Task: estimate the DFT (r2SCAN) result for tantalum cobalt boride (Ta2CoB2) (space group P4/mbm, tetragonal).
Answer: plasma frequency 2.83 eV, v_F,rms 3.28 ×10⁵ m/s, bulk resistivity × electron mean free path 21.6 ×10⁻¹⁶ Ω m², plasma frequency along the direction where it is lowest 2.69 eV, highest plasma frequency ω_p in any direction 3.10 eV and ρλ product along the best axis 18.3 ×10⁻¹⁶ Ω m²

Q: What does DFT (r2SCAN) give for lanthanum indium silicide (La12InSi5) (space group Immm, orthorhombic)?
A: The plasma frequency is 1.37 eV, the v_F,rms is 1.62 ×10⁵ m/s, the bulk resistivity × electron mean free path is 46.6 ×10⁻¹⁶ Ω m², the plasma frequency along the direction where it is lowest is 1.19 eV, the highest plasma frequency ω_p in any direction is 1.60 eV and the ρλ product along the best axis is 36.0 ×10⁻¹⁶ Ω m².

Task: estimate the DFT (r2SCAN) result for the La-Ag compound La3Ag (space group Imm2, orthorhombic).
Answer: plasma frequency 2.50 eV, v_F,rms 2.95 ×10⁵ m/s, bulk resistivity × electron mean free path 25.2 ×10⁻¹⁶ Ω m², plasma frequency along the direction where it is lowest 2.27 eV, highest plasma frequency ω_p in any direction 2.76 eV and ρλ product along the best axis 20.4 ×10⁻¹⁶ Ω m²

Q: What does r2SCAN+U give for calcium iron oxide (Ca2Fe2O7) (space group Imma, orthorhombic)?
A: The plasma frequency is 1.22 eV, the v_F,rms is 1.94 ×10⁵ m/s, the bulk resistivity × electron mean free path is 77.2 ×10⁻¹⁶ Ω m², the plasma frequency along the direction where it is lowest is 0.97 eV, the highest plasma frequency ω_p in any direction is 1.46 eV and the ρλ product along the best axis is 67.8 ×10⁻¹⁶ Ω m².